compound & symmetry & functional & result & experiment \\
\hline
B2 IrAl & - & r²SCAN & mass per unit volume 13.58 g/cm3; formation energy ΔE_cp relative to the most competing phases -132 meV/atom; cohesive energy 6.40 eV atom⁻¹; density of states at the Fermi energy 0.18 per eV per atom & density 13.709 g/cm³ (X-ray) \\
MnMo₂O₇ (manganese molybdenum oxide) & P6₃/m & r²SCAN+U & mass per unit volume 3.04 g/cm3; formation energy ΔE_cp relative to the most competing phases 29 meV/atom & - \\
Li₂NiVO₄ (lithium nickel vanadium oxide) & Cm & r²SCAN linear response & magnon bandwidth from linear-response theory 114 meV; Weiss temperature from linear-response exchange parameters -320 K; magnon velocity from linear response 45.2 km/s & - \\
LaNi2GaSi & I4mm & r²SCAN & volume per atom 17.0 Å3/atom & - \\